Simulation summary

BEEF-vdW on rev-vdW-DF2 geometries run on hydroxylated monoclinic HfO2(001), with 7.6 bridging OH per nm², ordered monolayer of the aminosilane C12H29NSi (O-H* + R-SiMe2(NMe2) → O-SiMe2R* + HNMe2, R = octyl), 2.53 molecules per nm², 2 per cell (remark: not checked against measurements) finished: reaction energy per molecule relative to the uncoated surface and gas-phase molecules (negative = favorable) = -1.04 eV
r2SCAN+rVV10 on rev-vdW-DF2 geometries run on (111) face of bare rhodium, ordered monolayer of the thiol C6H5F9S (R-SH → RS* + ½ H2, R = 1H,1H,2H,2H-perfluorohexyl), 2.3 molecules/nm², 1 per cell (remark: not checked against measurements) finished: reaction energy per molecule relative to the uncoated surface and gas-phase molecules (negative = favorable) = -2.58 eV, bare-substrate work function = 5.25 eV
r2SCAN+rVV10 on rev-vdW-DF2 geometries run on (110) face of bare tungsten, ordered monolayer of the phosphonic acid C18H39O3P (R-PO(OH)2 → RPO3H* + ½ H2, R = octadecyl), 4.04 molecules/nm², 2 per cell (remark: not checked against measurements) finished: reaction energy per molecule relative to the uncoated surface and gas-phase molecules (negative = favorable) = -4.38 eV, bare-substrate work function = 5.02 eV
BEEF-vdW on rev-vdW-DF2 geometries run on pristine (001) surface of β-Mo2N, ordered monolayer of the amine C8H19N (R-NH2 → RNH2*, R = octyl), 5.54 molecules/nm², 1 per cell (remark: not checked against measurements; r2SCAN+rVV10's magnetism here may be an artefact; the uncoated surface has a lower, rebuilt form) finished: reaction energy per molecule relative to the uncoated surface and gas-phase molecules (negative = favorable) = -1.07 eV
r2SCAN+rVV10 on rev-vdW-DF2 geometries run on bare hexagonal La2O3(0001), ordered monolayer of the amine C6H7N (R-NH2 → RNH2*, R = phenyl), 3.74 molecules per nm², 2 per cell (remark: not checked against measurements) finished: reaction energy per molecule relative to the uncoated surface and gas-phase molecules (negative = favorable) = -1.09 eV
rev-vdW-DF2 run on (111) face of bare iridium, ordered monolayer of the sulfonic acid C18H38O3S (R-SO3H → RSO3* + ½ H2, R = octadecyl), 5.24 molecules/nm², 1 per cell (remark: not checked against measurements; a thicker slab probably binds a little more strongly) finished: reaction energy per molecule relative to the uncoated surface and gas-phase molecules (negative = favorable) = -2.15 eV, areal reaction energy ΔE/A (uncoated surface and gas as reference, ΔE < 0 favorable) = -11.3 eV/nm²
r2SCAN+rVV10 on rev-vdW-DF2 geometries run on hydroxylated wurtzite ZnO(0001), with 5.6 bridging OH per nm², ordered monolayer of the aminosilane C12H29NSi (O-H* + R-SiMe2(NMe2) → O-SiMe2R* + HNMe2, R = octyl), 2.77 molecules/nm², 1 per cell (remark: not checked against measurements; the polar slab has an unscreened field) finished: reaction energy per molecule relative to the uncoated surface and gas-phase molecules (negative = favorable) = -1.42 eV
r2SCAN+rVV10 on rev-vdW-DF2 geometries run on (111) face of bare platinum, ordered monolayer of the phosphonic acid C4H11O3P (R-PO(OH)2 → RPO3H* + ½ H2, R = butyl), 3.75 molecules/nm², 1 per cell (remark: not checked against measurements) finished: reaction energy per molecule relative to the uncoated surface and gas-phase molecules (negative = favorable) = -1.32 eV, bare-substrate work function = 5.85 eV
optB88-vdW on rev-vdW-DF2 geometries run on (111) face of bare aluminum, ordered monolayer of the phosphonic acid C18H39O3P (R-PO(OH)2 → RPO3* + H2, R = octadecyl), 4.84 molecules/nm², 1 per cell (remark: not checked against measurements; a thicker slab binds a little more weakly; the molecules pull a cation off the surface, and may etch it) finished: reaction energy per molecule relative to the uncoated surface and gas-phase molecules (negative = favorable) = -6.33 eV
BEEF-vdW on rev-vdW-DF2 geometries run on bare RuAl(110), ordered monolayer of the amine C12H27N (R-NH2 → RNH2*, R = dodecyl), 5.32 molecules per nm², 2 per cell (remark: not checked against measurements; r2SCAN+rVV10's magnetism here may be an artefact) finished: reaction energy per molecule relative to the uncoated surface and gas-phase molecules (negative = favorable) = -1.25 eV, bare-substrate work function = 4.91 eV
BEEF-vdW on rev-vdW-DF2 geometries run on pristine (10-10) face of AlN, ordered monolayer of the carboxylic acid C13H23F3O2 (R-COOH → RCOO* + H*, R = 12,12,12-trifluorododecyl, H* on a surface anion), 4.32 molecules/nm², 2 per cell (remark: not checked against measurements) finished: reaction energy per molecule relative to the uncoated surface and gas-phase molecules (negative = favorable) = -4.57 eV
BEEF-vdW on rev-vdW-DF2 geometries run on uncoated rutile-phase SnO2(110), ordered monolayer of C6H6O (R-OH → RO* + H*, R = phenyl, H* on a surface anion), 3.11 molecules/nm², 2 per cell (remark: not checked against measurements; sensitive to the slab's thickness) finished: reaction energy per molecule relative to the uncoated surface and gas-phase molecules (negative = favorable) = -1.52 eV